Simulation summary

Task: estimate the DFT-PBEsol result for La2Ag2O5 in C2/m, #12 (-1.5% biaxial strain in the (100) plane).
Answer: DOS within ~0.2 eV of EF 0.286 states/eV per atom and avg. in-plane stress (+ = tension) -3.253 GPa

Task: estimate the PBEsol+D3(BJ) result for Ca2Li3Ga in Cm, #8 (on the lattice of Ca2Au3Ga).
Answer: DOS within ~0.2 eV of EF 0.671 states/eV per atom

Q: What does vdW-DF2 give for LaAg4In2 in I4/mmm, #139?
A: The DOS within ~0.2 eV of EF is 0.503 states/eV per atom.

Q: What does WC give for Mo3Cu in P2/m, #10?
A: The DOS within ~0.2 eV of EF is 0.773 states/eV per atom and the ⟨vF⟩ is 4.029 10⁵ m/s.

Task: estimate the r²SCAN+SOC result for Cu3Al in R-3m, #166 (remark: doubtful).
Answer: DOS within ~0.2 eV of EF 0.268 states/eV per atom and ⟨vF⟩ 7.943 10⁵ m/s

Task: estimate the DFT-PBEsol result for PdNi2Al in P4/mmm, #123 (-1% uniaxial strain along [001]).
Answer: DOS within ~0.2 eV of EF 0.885 states/eV per atom, ⟨vF⟩ 2.628 10⁵ m/s, near-EF spin polarization -37.55 %, largest local spin magnetic moment μ_spin 0.301 Bohr magnetons, E(ε) − E(0) 0.592 meV/atom and tension-positive uniaxial stress -1.427 GPa

Q: What does TM give for Sn7C in P-43m, #215 (+4.5% shear strain between [001] and [110]) (remark: doubtful: the cell isn't fully relaxed)?
A: The DOS within ~0.2 eV of EF is 0.372 states/eV per atom, the E(ε) − E(0) is 1.954 meV/atom and the tangential stress is 0.713 GPa.

Task: estimate the OFR2 result for CaAgZnSi2 in I-4m2, #119 (-1.5% biaxial strain in the (001) plane).
Answer: DOS within ~0.2 eV of EF 0.185 states/eV per atom, E(ε) − E(0) 4.969 meV/atom and avg. in-plane stress (+ = tension) -2.425 GPa